First-principles data

Calculations on CsF6IrRb (P312) with DFT (r2SCAN) yield a NN Ir–F separation of 1.95 angstrom, a NN Rb–F separation of 2.75 angstrom and a NN Cs–F separation of 3.03 angstrom.
Calculations on Sc5Ti (Cmmm) with DFT (r2SCAN) yield a 3d orbital population per Sc atom (occupied states) of 1.9, a Sc 3d-band center vs. EF (occupied states) of -1.01 eV, a 3d orbital population per Ti atom (occupied states) of 2.8 and a Ti 3d-band center vs. EF (occupied states) of -1.06 eV.
Calculations on Ba2NCl (R3m) with hybrid DFT (HSE06) yield a calculated minimum vertical gap between the valence and conduction bands of 2.28 eV and a bandgap calculated with spin–orbit coupling (SOC) of 2.26 eV.
With DFT (r2SCAN), we obtain for LiMgPtSc (F-43m) a real part of the dielectric function at 633 nm of 11 and an imaginary part of the dielectric function at 633 nm of 13.